With DFT (PBEsol), we obtain for tetragonal Zr4PtCu [I422, No. 97] a lowest Γ-point phonon frequency excluding acoustic modes (imaginary reported as negative) of 105.0 cm^-1.
With CHGNet 0.3.0+D3(BJ) (machine-learned potential), we obtain for tetragonal GaAlN2 [I-42d, No. 122] (+0.8% equibiaxial strain in (100)) a total energy per atom referenced to zero strain of 0.752 meV atom⁻¹ and an average in-plane stress (tensile positive) of 1.273 GPa.
With PBEsol+DMFT, we obtain for orthorhombic Mo2SiGe [Amm2, No. 38] a maximum PM-phase persistent d-shell moment of 0.139 Bohr magnetons, a highest instantaneous on-site magnetic moment of the d electrons of 1.735 Bohr magnetons and a mass enhancement m*/m of 1.128.
With HSE06 hybrid DFT, we obtain for monoclinic CsCu2Cl2I [P21/m, No. 11] a computed min. direct gap of 3.481 eV.
Calculations on orthorhombic Tl2O2ClI [Pmm2, No. 25] with r2SCAN+D3(BJ) yield a formation energy from the elements of -0.78 eV per atom.
Calculations on cubic Mg6GeO8 [Fm-3m, No. 225] with WC yield a computed min. direct gap of 4.379 eV.
Calculations on tetragonal ScPt2Ga [I-4m2, No. 119] with r2SCAN meta-GGA yield a ρ of 13.11 g cm⁻³, a mean nearest-neighbour (NN) spacing of 2.752 Å, a cell parameter a of 3.891 Å, a lattice parameter c of 8.445 Å and an average of the 12 shortest interatomic distances from the Ga site of 2.831 Å.
With DFT-LDA, we obtain for trigonal Li2SnF6 [P-31m, No. 162] a cell volume per atom of 10.2 Å³/atom.
Calculations on orthorhombic MoTaW4 [Cmmm, No. 65] with optB86b-vdW yield a cell volume per atom of 16.1 Å³/atom.
With DFT (PBEsol), we obtain for orthorhombic MoS3 [Imma, No. 74] a DOS within ~0.4 eV of EF of 0.628 states/eV per atom and a maximum phonon frequency at Γ (simulation cell) of 462.1 cm^-1.
With DFT-LDA, we obtain for TiHfZr2 [P4/mmm] a DOS within ~0.2 eV of EF of 1.586 states/eV per atom and a Fermi-surface average of vF of 3.793 10⁵ m/s.
Calculations on hexagonal Ir2B3 [P63/mmc, No. 194] with PET-OMat-S (machine-learned potential) yield a cell volume per atom of 10.1 Å³/atom.
With DFT (PBEsol), we obtain for tetragonal Ga2S2Te [I41md, No. 109] (+1.5% strain applied along the [100] axis) a computed min. direct gap of 2.109 eV.
Calculations on rhombohedral GeSb2S2Te2 [R3m, No. 160] with HSE06 hybrid DFT yield a computed energy gap of 0.15 eV.
With r2SCAN meta-GGA, we obtain for triclinic SnPbGe2Si8 [P1, No. 1] (remark: without LO-TO splitting) a highest optical phonon frequency at Γ of 502 cm^-1.
With r2SCAN meta-GGA, we obtain for trigonal Hf3NbCN3 [P3m1, No. 156] (constrained to the Hf3ZrCN3 lattice) a phonon contribution to the basal-plane electrical resistivity at 300 K of 141.0 micro-ohm cm, a c-axis ρe-ph at 300 K of 50.87 micro-ohm cm, a total EPC strength λ of 0.874 and a 300 K electron mean free path of 3.229 nm.
Calculations on KNa2P [Pmmn] with r2SCAN meta-GGA yield a cell volume per atom of 28.0 Å³/atom.
Calculations on KLiHgS2 [I-4m2] with HSE06 hybrid DFT yield a computed min. direct gap of 2.014 eV.
Calculations on triclinic Sr2WCO6 [P-1, No. 2] with HSE06 hybrid DFT yield a Debye temperature from elastic constants of 392.6 K.
Calculations on Mg4RhAg [P4/mmm] with PBEsol+DMFT yield a maximum PM-phase persistent d-shell moment of 0.027 Bohr magnetons, a highest instantaneous on-site magnetic moment of the d electrons of 0.931 Bohr magnetons and a mass enhancement m*/m of 1.024.
With PET-OMat-S (machine-learned potential), we obtain for trigonal W2MoSnC4 [P3m1, No. 156] an elastic stiffness c44 of 12.39 GPa, a Poisson's ratio (Voigt–Reuss–Hill average) of 0.428, a vL (polycrystal) of 4.834 km/s, a polycrystalline transverse sound velocity of 1.715 km/s and a Debye temperature from elastic constants of 243.1 K.
Calculations on trigonal HfSn3S3Se5 [P3m1, No. 156] with HISS yield a computed min. direct gap of 1.649 eV.
With HSE06 hybrid DFT, we obtain for tetragonal Ag3CuCl4 [I-42m, No. 121] a formation energy from the elements of -0.62 eV per atom.
With PET-OMat-S (machine-learned potential), we obtain for rhombohedral La2CoNiSe6 [R-3, No. 148] a formation energy from the elements of -1.03 eV per atom.
Calculations on monoclinic SrMoF6 [C2/m, No. 12] (+1.5% equibiaxial strain in (100)) with DFT-LDA yield a net magnetic moment μ of 0.25 Bohr magnetons per atom.
With DFT (PBEsol), we obtain for Li5Cl4F [R-3m] an electron effective mass m* of 0.85 mₑ.
Calculations on PdSn2 [Fm-3m] (+1.5% uniaxial strain along [001]) with HSE06 hybrid DFT (remark: doubtful: the k-mesh, or the interpolation on it, may be too coarse) yield a lowest Γ-point phonon frequency excluding acoustic modes (imaginary reported as negative) of 121.2 cm^-1.
Calculations on trigonal HfZrNbTe6 [P3m1, No. 156] (-0.8% equibiaxial strain in (0001)) with rVV10 (remark: without LO-TO splitting) yield a highest optical phonon frequency at Γ of 226 cm^-1.
With r2SCAN meta-GGA, we obtain for Sc3Ni2Hg [P4/mmm] a formation energy from the elements of -0.49 eV per atom.
Calculations on ilmenite-type ZnTiO3 [R-3] (+0.75% uniaxial strain along [0001]) with PBEsol+DMFT yield a maximum PM-phase persistent d-shell moment of 0.000 Bohr magnetons and a highest instantaneous on-site magnetic moment of the d electrons of 1.173 Bohr magnetons.
Calculations on AlSbO2 [C2/m] with r2SCAN meta-GGA yield a cell volume per atom of 12.8 Å³/atom.
With HSE06 hybrid DFT, we obtain for trigonal SrInSnH [P3m1, No. 156] a computed energy gap of 0.76 eV.